Simulation summary

According to scalar-relativistic LDA, an isolated pair of neutral F and Xe atoms (lowest electronic state found, head-on collision, by centre-of-mass energy) (remark: not checked against measurements) has a distance of closest approach r<sub>0</sub> at E = 1 eV of 1.692 Å, a distance of closest approach r<sub>0</sub> at E = 3 eV of 1.580 Å, a distance of closest approach r<sub>0</sub> at E = 10 eV of 1.389 Å, a distance of closest approach r<sub>0</sub> at E = 30 eV of 1.184 Å, a distance of closest approach r<sub>0</sub> at E = 100 eV of 0.949 Å and a distance of closest approach r<sub>0</sub> at E = 300 eV of 0.721 Å. According to harmonic transition-state theory on optB88-vdW//rev-vdW-DF2, the reaction Cu(CH3C(O)CHC(CH2)O)* → Cu* + CH3C(O)CHC(CH2)O* on Al-terminated θ-CuAl2(001) (remark: the same calculation in rev-vdW-DF2 missed its lab check on barriers) has a decadic logarithm of the forward rate coefficient in s⁻¹ at 200 °C of 10.4, a decadic logarithm of the forward rate coefficient in s⁻¹ at 300 °C of 10.8 and a decadic logarithm of the forward rate coefficient in s⁻¹ at 400 °C of 11.1. According to DFT (PBEsol), a single Cu adatom on Ru(0001) with Bi in a quarter of its top layer (remark: the clean slab's structure differs between functionals; the added element's arrangement is assumed) has an energy change when the adatom swaps with a surface atom of -1.007 eV. At the a collision-limit estimate on PBE0-D3(BJ) with Lindemann falloff level, the gas-phase reaction CHCOH → CHCO + H (remark: not checked against measurements) shows a log10 of an upper bound on the rate constant in s⁻¹ at 300 °C, in 100 Pa of N<sub>2</sub> of -12.0. According to HSE06 hybrid DFT, N on the O site (NO) in rutile stannic oxide (charge +1, spin 1, about Cs symmetry, nucleus: Sn with 6 O at 2.05 to 2.10 Å, 4.83 Å from the atom with the most spin) (remark: this charge is never the stable one; the isotropic part lacks core polarization) has a smallest-magnitude ¹¹⁹Sn A-tensor principal component of 18.6 MHz, a ¹¹⁹Sn HFC tensor principal value (second largest in magnitude) of 20.0 MHz and an A(¹¹⁹Sn) principal value (largest in magnitude) of 20.1 MHz. According to LAK ΔSCF on r²SCAN geometries, a Zn atom (neighbours O at 1.89, 1.95, 2.01 and 2.02 Å; nearest metal In at 2.93 Å) in amorphous InGaZnO<sub>4</sub> with a low mass density of 5.53 g cm⁻³ (quenched structure 8, no defects) (remark: not checked against measurements; a learned potential made the glass) has a Zn 2p core-level shift (CLS) from the mean Zn binding energy in the pristine film of -0.39 eV. At the rev-vdW-DF2//r²SCAN+rVV10 level, PCl<sub>3</sub> on a clean germanium (100) surface, p(2×2) reconstruction with asymmetric (buckled) dimers (coverage 0.78 per nm², reacted: split into PCl2 (on Ge) and Cl (on Ge), 1 P-Cl bond opened) (remark: the same calculation in r2SCAN+rVV10 missed its lab check; other products may be lower) shows a reactive adsorption energy relative to the gas-phase molecule (negative = exothermic) of -2.04 eV. At the r²SCAN ΔSCF on r²SCAN+rVV10 geometries level, a C atom (bonded to H, O and 2 C) of intact adsorbed AlMe2(OiPr) on Ir(111)-(2×2) with 0.25 ML of O in fcc sites (coverage 0.98 × 10¹⁴ cm⁻²) (remark: not checked against measurements; at best metastable, as a reacted form is lower) shows a core-level C 1s binding-energy shift (relative to C bonded to H, O and 2 C in gaseous AlMe2(OiPr), after adding the adsorbate-free surface's work function) of -0.99 eV, an initial-state part of the C 1s shift (relative to C bonded to H, O and 2 C in gaseous AlMe2(OiPr), after adding the adsorbate-free surface's work function) of 1.05 eV and a final-state (screening) part of the C 1s shift (relative to C bonded to H, O and 2 C in gaseous AlMe2(OiPr), after adding the adsorbate-free surface's work function) of -2.04 eV. At the r²SCAN+rVV10 level, one H2 molecule in Si<sub>2</sub>N<sub>2</sub>O with an amorphous structure (most stable location in one simulation box, center-to-nearest-atom distance in undisturbed glass: 2.73 Å, shortest contact: H···O 2.57 Å) (remark: not checked against measurements; a learned potential made the glass) shows an incorporation energy E<sub>inc</sub> (free-gas reference, negative means bound) of -0.12 eV and a zero-point energy correction to the solution energy of 0.09 eV. At the transition-state theory on optB88-vdW//r²SCAN+rVV10 level, MoO2Cl2 adsorbed on a full inhibitor layer of acetylacetone (enol) (bound by Hacac → C5H7O2* + H*; 0.7 per nm²) on amorphous SiO<sub>2</sub> film surface with an areal OH density of 4.1/nm² (supercell area 1.45 nm², p<sub>gas</sub> = 10 Pa) (remark: not checked against measurements; one patch of a glass that a learned potential made; the slab has a lower form; with estimated vibrations) shows a log10 of the equilibrium fractional coverage by the intact molecule at 400 °C, ignoring reactions of -5.5. According to HSE06 on r²SCAN geometries, Zn on Ga's site at the Ga core of the 30° Shockley partial in gallium(III) arsenide (No. 216) (Burgers vector 1/6⟨112⟩, line along ⟨110⟩, glide plane (111), core structure: glide set, with its core atoms paired along the line, one defect per 16.0 Å of line) (remark: not checked against measurements; includes the potential of a charged line, which depends on the cell) has a (+1/-1) transition level above the bulk valence band maximum for the defect at the dislocation core of 0.82 eV. At the HSE06 on r²SCAN geometries level, a Ga atom (neighbours O at 1.84, 1.86, 1.88 and 1.91 Å; nearest metal Ga at 3.17 Å; 4.32 Å from the defect) at an O vacancy (charge +1; the missing O was bonded to 2 In and 1 Ga; nearest metals In at 1.9 Å, In at 2.0 Å, Ga at 2.3 Å, Ga at 3.6 Å and Ga at 3.6 Å) in amorphous In-Ga oxide (In:Ga = 1:1) (remark: not checked against measurements; a learned potential made the glass; this method's Ga and In couplings were 30 to 70% too small in two measured radicals; the isotropic part lacks core polarization; this form is never the stable one in HSE06) shows an isotropic average Tr(A)/3 of the ⁶⁹Ga hyperfine tensor of 102 MHz, a ⁶⁹Ga hyperfine tensor eigenvalue closest to zero of 98.0 MHz, a ⁶⁹Ga hyperfine coupling A<sub>yy</sub> (intermediate-magnitude principal value) of 98.0 MHz and a largest-magnitude ⁶⁹Ga A-tensor principal component of 109 MHz. According to scalar-relativistic r²SCAN, the isolated neutral Ga–Kr diatomic system (collision: head-on, energy: CM frame, electronic state: lowest found) (remark: not checked against measurements) has a distance of closest approach r<sub>0</sub> at E = 1 eV of 2.331 Å, a distance of closest approach r<sub>0</sub> at E = 3 eV of 2.016 Å, a distance of closest approach r<sub>0</sub> at E = 10 eV of 1.671 Å, a distance of closest approach r<sub>0</sub> at E = 30 eV of 1.372 Å, a distance of closest approach r<sub>0</sub> at E = 100 eV of 1.061 Å and a distance of closest approach r<sub>0</sub> at E = 300 eV of 0.818 Å. According to optB88-vdW//rev-vdW-DF2, CHNH<sub>2</sub>/Ti<sub>5</sub>Si<sub>3</sub>(0001) with mixed Si/Ti termination (remark: the same calculation in rev-vdW-DF2 missed its lab check; the program warned about an electronic state) has a ΔE<sub>f</sub> (vs. CH<sub>4</sub>(g), NH<sub>3</sub>(g), H<sub>2</sub>(g)) of -0.17 eV. According to r2SCAN meta-GGA, the Σ7 (0001) twist grain boundary in hcp Zr (remark: not checked against measurements; r2SCAN puts another bulk phase lower) has a W<sub>sep</sub> of 3.08 J m⁻². According to rev-vdW-DF2, a 5-atom Ag cluster on monolayer 1T-HfS2 (lowest form found, unreacted with the surface) (remark: the same calculation in r2SCAN+rVV10 missed its lab check) has an energy gain per atom on clustering of isolated adatoms (positive if clustering is favourable) of 0.43 eV, an energy to remove one atom from the cluster as an isolated adatom of 0.60 eV, a per-atom energy with the bulk metal as zero of 1.02 eV, a binding energy per atom relative to free atoms (positive = bound) of 1.75 eV and a splitting energy into 3-atom + 2-atom adsorbed clusters of 1.01 eV. According to r²SCAN ΔSCF on r²SCAN+rVV10 geometries, an N atom (bonded to H and 2 C, and to Rh of the surface) of intact adsorbed pyrrole on uncovered (111) face of rhodium (coverage 1.01 × 10¹⁴ cm⁻²) (remark: not checked against measurements) has a core-level N 1s binding-energy shift (relative to N bonded to H and 2 C in gaseous pyrrole, after adding the adsorbate-free surface's work function) of -0.83 eV, an initial-state part of the N 1s shift (relative to N bonded to H and 2 C in gaseous pyrrole, after adding the adsorbate-free surface's work function) of 2.25 eV and a final-state (screening) part of the N 1s shift (relative to N bonded to H and 2 C in gaseous pyrrole, after adding the adsorbate-free surface's work function) of -3.08 eV. According to optB88-vdW//rev-vdW-DF2, adsorbed cyclic CH<sub>2</sub>CH<sub>2</sub>CH<sub>2</sub>CHCH<sub>2</sub>CH<sub>2</sub>CHCH on the IrAl(110) surface exposing both Al and Ir (remark: the same calculation in rev-vdW-DF2 missed its lab check) has a reaction energy of formation from gaseous CH<sub>4</sub> and gaseous H<sub>2</sub> of 6.35 eV. At the r²SCAN with a full core hole level, an O atom (neighbours In at 2.09 Å (which has 5 O), In at 2.18 Å (5 O), In at 2.27 Å (5 O), In at 2.41 Å (5 O); 2.61 Å from the defect) at an O vacancy (charge 0; the missing O was bonded to 2 In and 1 Ga; nearest metals In at 1.6 Å, In at 1.8 Å, Ga at 2.8 Å, In at 3.2 Å and In at 3.9 Å) in amorphous multicomponent oxide with In, Ga and Zn cations in a mole ratio of 4:1:1 (remark: such values missed their lab check; a learned potential made the glass; includes a lasting rearrangement of the glass) shows a defect-induced shift of the same atom's O K-edge onset of -0.13 eV and an O K-edge absorption centroid shift relative to the same atom without the defect of -0.28 eV. According to r²SCAN+rVV10, the etch step (*Si)(*SiH)SiF2 + F(g) → (*SiH)SiF3 + *Si• (F• breaking the Si-Si back bond; once the site has reacted with 1 HF) on Si(110) covered by 1 ML H (one per top Si atom) (surface area of 1.25 nm² per cell) has a reaction ZPE change, ΔZPE_rxn (product minus separated reactants) of 0.07 eV. According to DFT-LDA, wurtzite GaN alloyed with Zn and Nb at 33.3% and 16.7% of the cation sites, respectively (fully relaxed, single Ga<sub>24</sub>Zn<sub>16</sub>Nb<sub>8</sub>N<sub>48</sub> SQS, single domain) (remark: the same calculation in r2SCAN+rVV10 missed its lab check) has a piezoelectric charge constant d33 of 10.3 pm/V, a piezoelectric charge constant d31 of -3.9 pm/V, a piezoelectric charge constant d15 of -2.8 pm/V and a d<sub>33,f</sub> with in-plane substrate clamping, along c of 6.86 pm/V. At the RPBE at r²SCAN's lattice level, the H interstitial adjacent to As on the N site (H<sub>i</sub>–As<sub>N</sub>) in wurtzite gallium(III) nitride (No. 186) (Cs geometry, charge q = +1) shows a bond length r(H–N) at the defect centre (72-site cell, one-point Brillouin-zone sampling) of 1.045 Å. According to a collision-limit estimate on r²SCAN-D4//PBE0-D3(BJ) with Lindemann falloff, the gas-phase reaction MoI3 → MoI2 + I (remark: not checked against measurements) has a log10 of an upper bound on the rate constant in s⁻¹ at 300 °C, in 100 Pa of N<sub>2</sub> of -10.2. According to PBEsol on rescaled r²SCAN geometries, the Ru-N pair (Ru on Cu's site and interstitial N) in copper (No. 225) (1.86 Å pair in a 108-site cell, 4 host atoms common to both first shells, N–Cu coordination number 5) (remark: not checked against measurements) has a binding energy E<sub>b</sub> (positive values indicate an attractive interaction) of 0.640 eV.